Calculations on Si: silicon with 3 O added and 1 Si removed, structure ad8424 with PBEsol yield an E − E_initial of -0.69 eV.

Calculations on SiC: 4H-SiC with 3 Si added and 2 C removed, structure 3f1170 with PBEsol yield an E − E_initial of -2.23 eV.

Calculations on AlN: AlN with 1 Ge, 1 O and 1 H added, and 1 Al and 2 N removed, structure b296d1 with PBEsol yield an E − E_initial of -1.50 eV.

Calculations on configuration 042237 of monoclinic-phase HfO2 in the +1 charge state after removal of 1 Hf and 2 O and incorporation of 1 Al with PBEsol yield an E − E_initial of 0.03 eV.